DFT results

half-Heusler TaFeSb (F-43m), +3% uniaxial strain along [110]; PBE; density: 11.14 g/cm³; mean distance to the nearest neighbour: 2.555 Å; shortest distance from Ta to its first shell of neighbours: 2.547 Å; longest distance from Ta to its first shell of neighbours: 2.633 Å; mean transverse strain: -0.820 %
Hg₆TaMg (No. 187); PBE; density: 13.62 g/cm³; mean distance to the nearest neighbour: 3.012 Å; lattice constant a: 6.395 Å; lattice constant c: 4.851 Å; mean distance from the Ta site to its 12 nearest neighbours: 3.101 Å
AlSc₂N₃ (No. 164); PBEsol; density: 4.296 g/cm³; mean distance to the nearest neighbour: 2.155 Å; lattice constant a: 3.078 Å; lattice constant c: 7.485 Å; mean distance from the Al site to its 6 nearest neighbours: 2.103 Å
TiO₂ (No. 154); PBEsol; density: 2.244 g/cm³; mean distance to the nearest neighbour: 1.808 Å; lattice constant a: 5.713 Å; lattice constant c: 6.274 Å; mean distance from the Ti site to its 4 nearest neighbours: 1.808 Å; vs experiment: TiO2 (phase not stated): density = 4.26 g/cm³
ilmenite AgSbO₃; PBEsol; density: 6.757 g/cm³; mean distance to the nearest neighbour: 2.076 Å; lattice constant a: 5.370 Å; lattice constant c: 16.39 Å; mean distance from the Ag site to its 6 nearest neighbours: 2.499 Å; vs experiment: a = 5.323, c = 16.698 Å (ilmenite, powder)
MnCo₃ (No. 221), ε_biax = +0.5% in the (001) plane; PBEsol (remark: doubtful); density: 9.529 g/cm³; mean distance to the nearest neighbour: 2.422 Å; shortest distance from Mn to its first shell of neighbours: 2.422 Å; longest distance from Mn to its first shell of neighbours: 2.434 Å; strain normal to the (001) plane: -0.465 %
Pb₃Sn (No. 115); PBE; density: 7.296 g/cm³; mean distance to the nearest neighbour: 3.000 Å; lattice constant a: 4.941 Å; mean distance from the Sn site to its 4 nearest neighbours: 2.987 Å
Li2FeP2Te6 (P312); PBEsol; density: 5.386 g/cm³; mean distance to the nearest neighbour: 2.538 Å; lattice constant a: 6.722 Å; lattice constant c: 7.069 Å; mean distance from the Te site to its first shell of neighbours: 2.510 Å
cubic spinel In₂CdO₄, ε_biax = +1.5% in the (110) plane; PBE; density: 6.588 g/cm³; mean distance to the nearest neighbour: 2.219 Å; shortest distance from In to its first shell of neighbours: 2.212 Å; longest distance from In to its first shell of neighbours: 2.231 Å; vs experiment: unstrained In2CdO4 (spinel, Fd-3m): density = 6.92 g/cm³ (powder)
Ru₂TaTi (No. 123); PBEsol; density: 12.11 g/cm³; mean distance to the nearest neighbour: 2.660 Å; lattice constant a: 3.068 Å; lattice constant c: 6.280 Å; mean distance from the Ta site to its 14 nearest neighbours: 2.876 Å
Hf₂GeSiO₈ (No. 119); PBEsol; density: 7.300 g/cm³; mean distance to the nearest neighbour: 1.759 Å; lattice constant a: 6.610 Å; lattice constant c: 6.098 Å
GaAgSSe (No. 24); PBEsol; density: 5.267 g/cm³; mean distance to the nearest neighbour: 2.390 Å; lattice constant a: 5.694 Å; lattice constant b: 5.879 Å; lattice constant c: 10.87 Å; mean distance from the Ag site to its 4 nearest neighbours: 2.555 Å
tetragonal SrSnO3 (I4/mcm); PBE; density: 6.159 g/cm³; mean distance to the nearest neighbour: 2.186 Å; lattice constant a: 5.735 Å; mean distance from the Sn site to its 6 nearest neighbours: 2.082 Å; vs experiment: SrSnO3 (perovskite, Pnma): density = 6.434 g/cm³ (from unit-cell volume)
VCaPbO₄ (No. 107); LDA; density: 7.095 g/cm³; mean distance to the nearest neighbour: 2.033 Å; lattice constant a: 3.706 Å; lattice constant c: 12.34 Å; mean distance from the Pb site to its 9 nearest neighbours: 2.634 Å
LiH (No. 194); PBEsol; density: 0.720 g/cm³; mean distance to the nearest neighbour: 1.868 Å; lattice constant a: 3.236 Å; lattice constant c: 4.044 Å; mean distance from the H site to its 4 nearest neighbours: 1.907 Å; vs experiment: LiH (rock-salt, Fm-3m): density = 0.8 g/cm³
Hg₂CdSe₂Te (No. 44); PBEsol; density: 9.100 g/cm³; mean distance to the nearest neighbour: 2.814 Å; lattice constant a: 4.078 Å; lattice constant b: 5.774 Å; lattice constant c: 12.39 Å; mean distance from the Hg site to its 6 nearest neighbours: 2.906 Å
BaB₆ (No. 221), ε_biax = -3.6% in the (110) plane; PBEsol; density: 4.661 g/cm³; mean distance to the nearest neighbour: 1.881 Å; shortest distance from B to its first shell of neighbours: 1.656 Å; longest distance from B to its first shell of neighbours: 1.778 Å; strain normal to the (110) plane: 1.544 %; vs experiment: unstrained BaB6 (Pm-3m): density = 4.39 g/cm³
ScKSTe (No. 160); PBE; density: 3.638 g/cm³; mean distance to the nearest neighbour: 2.871 Å; lattice constant a: 4.055 Å; lattice constant c: 23.44 Å; mean distance from the Sc site to its 6 nearest neighbours: 2.800 Å
Se (P3221); r2SCAN+D3(BJ); density: 4.606 g/cm³; mean distance to the nearest neighbour: 2.352 Å; lattice constant c: 4.859 Å; mean distance from the Se site to its 2 nearest neighbours: 2.352 Å; vs experiment: Se (phase not stated): density = 4.8 g/cm³ (given as specific gravity)
SbNbCl₄I₄ (No. 47); PBE+D3(BJ); density: 4.666 g/cm³; mean distance to the nearest neighbour: 2.616 Å
Pb₂SeTe (No. 156); PBE; density: 6.306 g/cm³; mean distance to the nearest neighbour: 3.019 Å; lattice constant a: 5.363 Å; lattice constant c: 6.564 Å; mean distance from the Pb site to its 4 nearest neighbours: 3.090 Å
MgBaOTe (No. 160); PBE; density: 4.922 g/cm³; mean distance to the nearest neighbour: 2.698 Å; lattice constant a: 4.191 Å; lattice constant c: 20.31 Å; mean distance from the O site to its 6 nearest neighbours: 2.791 Å
ZnMg₃SeTe₃ (No. 160); PBE; density: 3.978 g/cm³; mean distance to the nearest neighbour: 2.681 Å; lattice constant a: 4.449 Å; lattice constant c: 43.84 Å; mean distance from the Mg site to its 4 nearest neighbours: 2.756 Å
SnCdSb₂ (No. 160); PBEsol; density: 5.732 g/cm³; mean distance to the nearest neighbour: 2.783 Å; lattice constant a: 4.622 Å; lattice constant c: 22.29 Å; mean distance from the Sb site to its 4 nearest neighbours: 2.827 Å